Computed values

r²SCAN+rVV10 predicts that SrCuInTe3 (P21/m) has a rms displacement along one axis at 298 K (Sr) of 0.119 Å, a rms displacement along one axis at 298 K (Cu) of 0.135 Å, a rms displacement along one axis at 298 K (In) of 0.124 Å and a rms displacement along one axis at 298 K (Te) of 0.112 Å. r2SCAN meta-GGA gives cubic Cu₇Ge (copper germanide) (Fm3̄m) a rms displacement along one axis at 298 K (Cu) of 0.086 Å and a rms displacement along one axis at 298 K (Ge) of 0.083 Å. r2SCAN meta-GGA gives orthorhombic SrLaON (Pmma) a rms displacement along one axis at 298 K (Sr) of 0.087 Å, a rms displacement along one axis at 298 K (La) of 0.083 Å, a rms displacement along one axis at 298 K (O) of 0.100 Å and a rms displacement along one axis at 298 K (N) of 0.100 Å. r2SCAN meta-GGA predicts that cubic Ti₆Ga₂O (titanium gallium oxide) (Fm3̄m) has a rms displacement along one axis at 298 K (Ti) of 0.073 Å, a rms displacement along one axis at 298 K (Ga) of 0.072 Å and a rms displacement along one axis at 298 K (O) of 0.074 Å. r2SCAN meta-GGA gives triclinic FeMo₃S₄ (iron molybdenum sulfide) (P1̄) a rms displacement along one axis at 298 K (Fe) of 0.118 Å, a rms displacement along one axis at 298 K (Mo) of 0.060 Å and a rms displacement along one axis at 298 K (S) of 0.076 Å. r2SCAN meta-GGA gives cubic platinum pernitride (Pa3̄) a rms displacement along one axis at 298 K (Pt) of 0.037 Å and a rms displacement along one axis at 298 K (N) of 0.050 Å. r2SCAN meta-GGA predicts that antiperovskite Ca₃BiN has a rms displacement along one axis at 298 K (Ca) of 0.094 Å, a rms displacement along one axis at 298 K (Bi) of 0.087 Å and a rms displacement along one axis at 298 K (N) of 0.081 Å. r2SCAN meta-GGA gives orthorhombic CaLuO(BO₃) (Pnma) a rms displacement along one axis at 298 K (Ca) of 0.079 Å, a rms displacement along one axis at 298 K (Lu) of 0.069 Å, a rms displacement along one axis at 298 K (B) of 0.075 Å and a rms displacement along one axis at 298 K (O) of 0.088 Å. r2SCAN meta-GGA predicts that tetragonal Er₂Mg₂Ru intermetallic (I4/mmm) has a rms displacement along one axis at 298 K (Er) of 0.089 Å, a rms displacement along one axis at 298 K (Mg) of 0.118 Å and a rms displacement along one axis at 298 K (Ru) of 0.083 Å. r2SCAN meta-GGA predicts that cubic MgSi₂₃ (magnesium silicide) (Pm3̄n) has a rms displacement along one axis at 298 K (Mg) of 0.207 Å and a rms displacement along one axis at 298 K (Si) of 0.080 Å. r2SCAN meta-GGA predicts that YCu6O8Br (Fm-3m) has a rms displacement along one axis at 298 K (Y) of 0.066 Å, a rms displacement along one axis at 298 K (Cu) of 0.072 Å, a rms displacement along one axis at 298 K (Br) of 0.143 Å and a rms displacement along one axis at 298 K (O) of 0.075 Å. r2SCAN meta-GGA gives rhombohedral Y₆MoO₁₂ (yttrium molybdenum oxide) (R3̄) a rms displacement along one axis at 298 K (Y) of 0.068 Å, a rms displacement along one axis at 298 K (Mo) of 0.059 Å and a rms displacement along one axis at 298 K (O) of 0.081 Å.